Simulation summary

When a substitutional Zn impurity at the Mo site (ZnMo) in gamma-molybdenum monocarbide (P-6m2) (1 of 18 replaced) is calculated with rVV10, the density of states within about 0.4 eV of the Fermi level is 0.298 states/eV per atom.
We ran r²SCAN on Ba substituting for Sr in Sr2CaPd4In3 (C222) (1 in 6) and found that its density of states within about 0.4 eV of the Fermi level is 0.528 states/eV per atom.
We ran LDA on WV3SeTe7 (Cm) and found that its density of states within about 0.4 eV of the Fermi level is 0.541 states/eV per atom, its spin polarisation near the Fermi level is -11.58 % and its largest spin moment on one atom is 0.781 μB.
When a neutral Se interstitial in La5Pb3Se (P63/mcm) (36-atom cell) is calculated with HISS, the density of states within about 0.4 eV of the Fermi level is 0.466 states/eV per atom.